DyAlO₃ [Pnma] by PBEsol+SOC => maximum site-projected spin moment 4.752 μ_B, maximum absolute m_orb over all atomic sites 2.367 μ_B; vs observed: ordered moment 9.2 μB (orthorhombic perovskite, for Dy)
Ca₃RhGa₃Ge₂ [P6̄2m] by PET-OMAD-S (machine-learned potential) => frequency of the lowest Γ-point optical mode (negative values denote imaginary frequencies) 106.2 cm-1
NbCoGe [F-43m] by SevenNet-0 (machine-learned potential) => incompressibility 155 GPa
(001)-oriented Sr₂CrN₃ surface [P1̄], t_film = 18.1 Å by LDA => calculated direct gap Eg,dir 0.849 eV
(101)-oriented Sr₂Cu surface [I4/mcm], t_film = 7.7 Å by rev-vdW-DF2 => work function 2.54 eV
HgMnO₃ [R3̄], neutral interstitial H, periodic cell with 30 atoms by DSH => calculated largest eigenvalue gap in the neighborhood of the Fermi level 2.364 eV, calculated gap between the highest occupied and lowest unoccupied levels 2.364 eV, net spin magnetic moment per cell 1 μ_B, maximum site-projected spin moment 3.842 μ_B
Al2CS [I-42d] by r2SCAN => electron band mass 0.32 mₑ
FeNb2S6 [Cm] by PET-OMat-S+D3(BJ) (machine-learned potential) => incompressibility 55 GPa
Co12NiPd3 [P-6m2] by HSE06 (remark: doubtful: it includes the strain energy of another functional's geometry) => mixing energy relative to Co₃Ni and Co₃Pd in the P6̄m2 structure -0.378 meV/atom
(100)-oriented Y₃Sn₇ surface [Cmmm], t_film = 8.7 Å by r2SCAN+rVV10 => work function 3.97 eV
(110)-oriented ordered Cs₀.₂Rb₀.₈Br surface [I4/mmm], t_film = 6.9 Å by HSE06 => calculated band gap Eg 5.26 eV
Zn2Si2As3Sb [C2], Ge substituting for Sb, 1 in 4 by PBEsol => calculated largest eigenvalue gap in the neighborhood of the Fermi level 0.601 eV, calculated gap between the highest occupied and lowest unoccupied levels 0.000 eV
V₂CuAu₃ [Pm] by vdW-DF2 => density of states within about 0.4 eV of the Fermi energy 0.958 states/eV per atom, spin polarization ratio near the Fermi energy 54.93 %, maximum site-projected spin moment 1.889 μ_B
Zr4N3 [P-1], Ti substituting for Zr (5-fold site), 1 in 16 by r2SCAN => substitution energy E_sub 0.36 eV
CdBi₂PbO₆ [R3], O-site P (site 1 of 2), 1/24 substitution by r2SCAN+rVV10 => calculated gap between the highest occupied and lowest unoccupied levels 0.546 eV
InSnSb [P3m1] by HSE06 => density of states within about 0.2 eV of the Fermi energy 0.340 states/eV per atom, average vF 9.419 10⁵ m/s